Compound & Case & Theory & Remark & Distance from the attacked Al to the leaving O [Å] & Distance from the attacked Al to the molecule's O [Å] & Distance from the molecule's O to the transferred H [Å] & Distance from the leaving O to the transferred H [Å] \\
\hline
a-LaAlO$_3$ & reaction Al-O + H2O → Al-OH + H-O of one molecule with one Al-O bond, in the reacted configuration of a chosen 1.75 Å Al–O bond whose attacked Al is bonded to 4 O and whose leaving O is bonded to 2 Al and 2 La at 85°, 121° and 126° to it & r2SCAN+rVV10 & a learned potential made the glass; other bonds change too & 3.00 & 1.82 & 3.29 & 0.97 \\